1. clean Al(111) surface, C atom (bonded to 3 H and C; one of 2 alike) of intact adsorbed iPrOH, 0.91 nm⁻² coverage: r²SCAN ΔSCF on r²SCAN+rVV10 geometries (remark: not checked against measurements; the hole is probably overscreened in this small cell; a charge-transfer final state, so the main line may lie higher) core-level C 1s binding-energy shift (relative to C bonded to 3 H and C in gaseous iPrOH, a mean over 2 such atoms, after adding the adsorbate-free surface's work function) -0.31 eV, final-state (screening) part of the C 1s shift (relative to C bonded to 3 H and C in gaseous iPrOH, a mean over 2 such atoms, after adding the adsorbate-free surface's work function) -1.63 eV
2. aqueous Si-Si bond oxidation by H2O2 with added NH3 in the SiH2(OH)-SiH3 cluster used to model silicon, 3 extra explicit H2O, preassociated etchant at 1 mol/L, multistep oxidation: DLPNO-CCSD(T)/CBS//B3LYP-D4 plus ωB97M-V/SMD solvation (remark: this method missed its lab check) reactant-complex free energy at 25 °C, referenced to the free reactants 22.5 kJ/mol, free energy of TS1 (Si–O formation with H transfer) relative to the isolated reactants at 25 °C 44.4 kJ/mol, Gibbs free energy of the intermediate (adduct) relative to the separated reactants at 25 °C 38.7 kJ/mol, ΔG(TS2) vs. separated reactants (Si–O formation, Si–Si and O–O scission, H transfer, 25 °C) 50.6 kJ/mol, Gibbs free energy of the product complex relative to the separated reactants at 25 °C -525.0 kJ/mol
3. Zr adatom on free-standing 1L 1H-MoSe2 with a V_Mo + 3V_Se defect complex of adjacent sites, cut from the upper face, landing site for approach from below: r²SCAN+rVV10 (remark: this method missed its lab check) height relative to the layer mid-plane (negative below) -0.58 Å
4. normal spinel MgAl2O4, substitutional Ce on the Mg site (Ce(Mg)): HSE06 hybrid DFT (remark: less sure for a partly filled d or f shell; the host's gap may be too narrow; not checked against measurements) trap level Et − Ev (2+/+) 2.62 eV, trap depth Ec − Et (2+/+) 4.56 eV, trap level Et − Ev (+/0) 6.95 eV, trap depth Ec − Et (+/0) 0.23 eV
5. monoclinic ZrO2 in P21/c, No. 14, substitutional Y on the Zr site (Y(Zr)), spin-polarized, total moment 2 μB at charge state +1 and 1 μB at charge state 0, not the lowest-energy structure but a metastable one at charge state 0: DD-r²SCAN (remark: the same atoms are lower as another defect) offset ΔQ of the potential energy curve minima for charge states +1 and 0 4.45 amu^½ Å, largest atom displacement on changing charge state, +1/0 0.35 Å
6. otherwise clean GaAs(001) surface in its c(4×4)α reconstruction, reaction C(CH3)3* → H* + CH2C(CH3)2(g) (β-hydride elimination; the group's β H atom goes to a surface Ga atom that is two bonds from its site) at the two atoms of one dimer (Ga-C(CH3)3 and bare As), central dimer of the block, 1.28 nm² surface cell: rev-vdW-DF2//r²SCAN+rVV10 (remark: not checked against measurements) activation energy Ea 1.72 eV, barrier for the back reaction of the adsorbed products 0.98 eV
7. (CH3)3CNH* on Al-terminated Al3Ta(110) precovered with 17.2 Al*/nm², simulation cell of 1.4 nm² in the surface plane: r²SCAN+rVV10//rev-vdW-DF2 (remark: the same calculation in rev-vdW-DF2 missed its lab check on clean surfaces) E_f [CH4(g)/NH3(g)/H2(g) reference] 1.38 eV, change in adsorbate binding energy from the clean surface (positive = weakened, negative = strengthened) -0.18 eV
8. MoO2Cl2* → MoOCl2* + O* on the Si-terminated Mo3Si(110) surface with 3.7 N(CH3)2/nm² preadsorbed, simulation cell of 1.35 nm² in the surface plane: RPBE//rev-vdW-DF2 (remark: the layer rearranges into a higher form than its reference, and a lower one may exist; the search may have missed a lower arrangement of the layer; the reactant is unbound in this method, so this means little) ETS − EIS, with the adsorbed reactant as initial state 0.50 eV
9. amorphous Si3N4 with 4.3 NH2 and 4.3 NH per nm², etch step (*N)3Si(OH) + H2O(g) → (*N)2Si(OH)2 + *NH (H2O breaking the Si-N back bond, with a neighbouring group of the surface as the proton's relay), at the Si that starts bonded to O at 1.65, N at 1.73, N at 1.78 and N at 1.79 Å, whose 1.73 Å bond breaks, 1.16 nm² cell: r²SCAN+rVV10 (remark: one patch of a glass that a learned potential made; one site of one small amorphous model; the surface is metastable, as it has a lower form) barrier ZPE correction (referenced to the adsorbed initial state) -0.06 eV, zero-point energy correction to the TS energy with respect to the isolated reactants 0.08 eV, zero-point energy term in the adsorption energy of the pre-reaction complex 0.14 eV
10. reaction MoCp2Cl2* → Mo(cyclo[CCHCHCHCH])CpCl2* + H* on Mo(110) precovered with 1.7 (Cp) per nm², simulation cell of 1.75 nm² in the surface plane: RPBE//rev-vdW-DF2 (remark: the barrier may be too low, as DFT didn't follow the whole path; any barrier to entering the layer is left out) transition-state energy referenced to the vapor-phase reactant 0.44 eV
11. gaseous Pd(OAc)2, name: bis(acetato)palladium: binary-encounter-Bethe (BEB) theory on G0W0 levels//ωB97X-D3(BJ) (remark: not checked against measurements) maximum total ionisation cross section by electron impact 21.6 Å², electron energy E_max at peak ionization cross section 87 eV
12. process that consumes HfF4(g), 3 SiCl4(g) and 6 H2(g) to deposit HfSi(s) and evolve 2 SiF2(g) and 12 HCl(g): r²SCAN+rVV10//rev-vdW-DF2 (remark: this method missed its lab check, putting depositions too far uphill) ΔE_elec of reaction 12.92 eV, thermodynamic driving force as ΔG of reaction at 200 °C, each gas at 1 bar 9.64 eV, thermodynamic driving force as ΔG of reaction at 300 °C, each gas at 1 bar 8.96 eV, thermodynamic driving force as ΔG of reaction at 400 °C, each gas at 1 bar 8.29 eV
13. amorphous In-Ga-Zn oxide (In:Ga:Zn = 1:1:2), O atom (of a hydroxyl; neighbours In at 2.18 Å (which has 6 O), In at 2.19 Å (6 O); H at 0.967 Å; 0.97 Å from the defect) at an O vacancy holding two H (charge +2; as one H on metal and a hydroxyl; the missing O was bonded to 1 Ga and 2 Zn; nearest metals Ga at 1.9 Å, Zn at 2.0 Å, Zn at 2.5 Å, Ga at 3.3 Å and Zn at 3.4 Å): LAK ΔSCF on r²SCAN geometries (remark: a learned potential made the glass; without the cell's charged background, about 0.2 eV higher per unit of positive charge) ΔEB(O 1s) with respect to the pristine-film O average 1.30 eV
14. Zn2SnO4 (P4122) with 25% Ge substitution for Sn (3.1×10²¹ cm⁻³), periodic dopants in charge state q = 0, undoped lattice parameters from r2SCAN, w/o SOC: LAK on r²SCAN geometries (remark: not checked against measurements) doping-induced valence band edge shift (aligned at the host cores) 0.033 eV, spectral weight PKm(k) of the valence band edge state 98 %, Ge character at the top of the valence band 0.1 %, energy shift of the bottom of the conduction band on doping, with the cores of the host atoms lined up -0.034 eV, remaining spectral weight at the bottom of the conduction band 99 %, Ge character of the CBM 6.3 %
15. 4H-SiC, O-Ga pair (O(i)–Ga(Si)), 4H polytype, charge 0, spin 1/2, on the quasi-cubic site of Si, about Cs symmetry, nucleus: Si with 4 C at 1.81 to 1.88 Å, 1.81 Å from the atom with the most spin, mean of 2 alike: r²SCAN on HSE06 geometries Voronoi spin population of the atom 0.004 electrons
16. gaseous W(SiCl3)Br4: ωB97X-D3(BJ) net dipole moment 2.47 D
17. amorphous In-Ga oxide (In:Ga = 1:5), O atom (bonded to 3 Ga; 3.62 Å from the defect) at an O vacancy holding two H (charge +2; as one H on metal and a hydroxyl; the missing O was bonded to 1 In and 2 Ga; nearest metals Ga at 1.8 Å, Ga at 1.9 Å, In at 2.5 Å, Ga at 3.2 Å and Ga at 3.6 Å): r2SCAN meta-GGA (remark: not checked against measurements; a learned potential made the glass; without the cell's charged background, about 0.2 eV higher per unit of positive charge; with the core hole its sign may differ) initial-state oxygen 1s core-electron binding energy minus its mean value in the film without defects 0.41 eV, O 1s binding energy shift without final-state effects, relative to the same atom in the absence of the defect 0.23 eV
18. Ge(100)-(2×1), with one H on each dimer atom, etch step (*Ge)2(*GeH)Ge• + PF5(g) → (*Ge)2(*GeH)GeF + PF4(g) (the dangling bond taking F from PF5), 1.28 nm² cell: rev-vdW-DF2//r²SCAN+rVV10 (remark: r2SCAN+rVV10 missed its lab check on barriers; a state is metallic, and so sensitive to the k-mesh; other bonds change too; semilocal DFT tends to lower or remove radicals' barriers) activation energy Ea with respect to the adsorbed reactant state 0.66 eV, ETS (relative to separated reactants) -0.12 eV, transition-state energy relative to the adsorbed products 0.04 eV, overall barrier height (greatest energy of any state above any preceding one, desorption steps included) 1.36 eV
19. NbAl3 in I4/mmm, No. 139, substitutional Na on the Nb site (Na(Nb)): RPBE on r²SCAN geometries (remark: not checked against measurements) heat of solution of sodium (references: bulk Na and bulk Nb) 3.13 eV
20. Cl on O's site in amorphous In-Ga-Zn oxide (In:Ga:Zn = 2:1:1), at an O site originally bonded to Ga at 1.86 Å, Ga at 1.88 Å, Zn at 2.10 Å, In at 2.14 Å: HSE06 (relaxed in HSE06) (remark: a learned potential made the glass; not checked against measurements; one site in one model) Fermi level, counted upwards from the conduction band minimum, at which the ion takes two electrons and parts into a neutral O vacancy and a distant ion (charge +1) 0.07 eV
21. clean Cu(111) surface, adsorbed product of the step WCl5 → WCl4* + Cl*, 1.14 nm⁻² coverage: r²SCAN on r²SCAN+rVV10 geometries (remark: may be in another magnetic state; the product may have lower forms) surface work function in the presence of the adsorbate 4.95 eV
22. single extra Ni atom in B- and P-containing silicate glass (BPSG) with 3 B and 2 P per 14 Si, defect charge 0, ensemble average over cells: r2SCAN meta-GGA (remark: the glass is a bond-switching model) q_Bader(Ni) at the starting point of migration 0.80 e, net spin moment at the start of migration 1 μ_B, distance between Ni and the closest neighboring atom in the initial configuration for migration 1.83 Å, host strain energy at the start of the migration path 3.95 eV
23. the sixth transition state in the aqueous cleavage of the Si-N bond of Si(NH2)2(OH)-N(SiH3)2 (a cluster model of silicon nitride) by HF2⁻ with NH4⁺, 3 further explicit waters, etchant at 1 mol/L, its parts already together, associative path; at this point: Si-N breaks: B3LYP-D4/C-PCM d(Si–N) for the bond to the leaving group 2.763 Å, absolute value of the imaginary frequency 66 cm⁻¹
24. gaseous PF5, name: phosphorus pentafluoride: binary-encounter-Bethe (BEB) theory on G0W0 levels//ωB97X-D3(BJ) (remark: not checked against measurements) Maxwellian electron-impact ionization rate coefficient at Te = 2 eV 8.8e-18 m³/s, Maxwellian electron-impact ionization rate coefficient at Te = 3 eV 2e-16 m³/s, Maxwellian electron-impact ionization rate coefficient at Te = 5 eV 2.8e-15 m³/s, Maxwellian electron-impact ionization rate coefficient at Te = 10 eV 2.7e-14 m³/s
25. Al(CH3)2Cl adsorbed on Al-terminated θ-CuAl2(001) precovered with 2.2 dmap per nm², 1.83 nm² cell, dmap: 1-dimethylamino-2-propoxide: rev-vdW-DF2 (remark: the surface itself rearranges) length of the longest Al-C bond within the adsorbed species 1.98 Å, Al-Cl bond length of the adsorbed species 2.19 Å
26. a shorted capacitor of wurtzite Al0.86B0.14N (0001) between N-ended NbN(111) electrodes, 8 cation planes thick, ordered alloy with zigzag chains of the rarer cation, rock-salt NbN strained to fit the film, single domain, planes counted from the interface that the polarization points away from: r²SCAN+rVV10 (remark: not checked against measurements; an electrode reconstructed; an interface reacted) average cation charge from Bader analysis in cation layer 1 2.37 e, average cation charge from Bader analysis in cation layer 2 2.37 e, average cation charge from Bader analysis in cation layer 3 2.36 e, average cation charge from Bader analysis in cation layer 4 2.36 e, average cation charge from Bader analysis in cation layer 5 2.36 e, average cation charge from Bader analysis in cation layer 6 2.37 e
27. β-ZrF4(100) with one extra ZrF4 unit, ligand transfer F* + SiCl4 → Cl* + SiFCl3, which hands Cl to the added Zr atom (originally bonded to 6 F; already with 2 Cl in place of as many F), lateral cell area of 1.54 nm²: HSE06-D3(BJ)//r²SCAN+rVV10 (remark: not checked against measurements) initial-state adsorption energy E_ads (negative values indicate binding) -0.59 eV, reaction energy to the adsorbed products, referenced to the separated reactants, excluding desorption -0.14 eV, ΔE (separated reactants → separated products, most stable surface structure found) -0.30 eV
28. the aqueous cleavage of the V-O bond of VO(OH)2-OVO(OH)2 (a cluster model of V2O5) by H2O2 (keeping its O-O bond), 3 further explicit waters, etchant at 1 mol/L, a path on which the metal first binds the new group: LC-ωPBE-D3(BJ)/SMD//B3LYP-D4 (remark: this method missed its lab check; includes the metal's uptake of water; the metal may hold too few waters; forms with a further bridge, which can be much lower, were left out) G(TS1) − G(separated reactants) for V–O formation at 25 °C 39.7 kJ/mol, ΔG‡(TS2, H transfer) measured from the separated reactants at 25 °C 41.1 kJ/mol, Gibbs free energy of the second intermediate (bond intact, new non-water ligand on the metal) relative to the separated reactants at 25 °C 18.9 kJ/mol, ΔG‡ for H transfer via TS3 measured from the separated reactants at 25 °C 30.1 kJ/mol
29. OH-covered monoclinic HfO2(-111) (2.3 terminal OH nm⁻², 2.3 bridging OH nm⁻²), band of the C-C stretch of CH3 bonded to C (2 modes per cell) at the reacting site after the step O-H* + AlEt3 → O-AlEt2* + C2H6, lateral cell size 1.3 nm²: rev-vdW-DF2 (remark: such values missed their lab check in r2SCAN+rVV10; the product may have lower forms) intensity-weighted mean harmonic frequency 984 cm⁻¹
30. gaseous F2, name: fluorine: binary-encounter-Bethe (BEB) theory on G0W0 levels//ωB97X-D3(BJ) (remark: not checked against measurements) σ_ion (total, electron impact, 500 eV) 1.69 Å², σ_ion (total, electron impact, 1000 eV) 1.09 Å²
31. α-Al2O3 in R-3c, Hf on Al's site next to Mg on Al's site, charge +1, spin 1/2, about C1 symmetry, nucleus: O with 3 Al at 1.84 to 2.02 Å and 1 Mg at 2.36 Å, with the most spin: HSE06 hybrid DFT spin-up minus spin-down p occupation in the atom's PAW sphere 0.507 electrons
32. the gas-phase reaction CH2CCHNCH2 → CH2NCHCCH + H: a collision-limit estimate on ωB97M-V//PBE0-D3(BJ) with Lindemann falloff (remark: not checked against measurements) log10 of the upper limit to the rate constant in s⁻¹ at 300 °C in 100 Pa of N2 -15.3